{"compound": "a-SiBCN (8 at.% H, Si28B24N54C8H10 supercell)", "system": "reaction Si-N + NH3 → Si-NH2 + H-N of one molecule with one Si-N bond, at one 1.74 Å bond picked as typical, with the attacked Si bonded to 4 N, and the leaving N to 1 B and 2 Si at angles of 116° and 121° to the bond", "method": "rev-vdW-DF2 on r²SCAN+rVV10 geometries", "remark": "the same calculation in r2SCAN+rVV10 missed its lab check on reaction energies; the glass is a bond-switching model; other bonds change too; this glass's gap and easiest reactions may be those of defects; the attacked bond doesn't fully break", "product-state energy with the free molecule plus empty glass as the zero of energy (negative = more stable) [eV]": 1.58}
{"compound": "NH-terminated TiN(111) (a full NH monolayer on the sites of the next N layer)", "system": "reaction N-H* + Hf(NMe2)4 → N-Hf(NMe2)3* + HNMe2 (Hf(NMe2)4 = tetrakis(dimethylamido)hafnium), 0.93 nm² cell", "method": "r²SCAN+rVV10", "remark": "not checked against measurements; includes a surface proton's move", "overall energy change of reaction from isolated reactants to isolated products [eV]": -0.92}
{"compound": "Mo(C2H5)Br3* → Mo(C2H4)Br3* + H* on Mo(110)", "method": "optB88-vdW//rev-vdW-DF2", "remark": "this method puts whole depositions too far uphill", "reaction energy at infinite separation of the adsorbed species [eV]": -0.68}
{"compound": "RuH(PF3)2* → Ru(PF3)2* + H* on Ru(0001)", "method": "rev-vdW-DF2", "remark": "this method puts whole depositions too far uphill; a bond is so stretched that an adsorbate may be little more than its pieces; a ligand is bound by another atom than usual", "reaction energy at infinite separation of the adsorbed species [eV]": -0.08}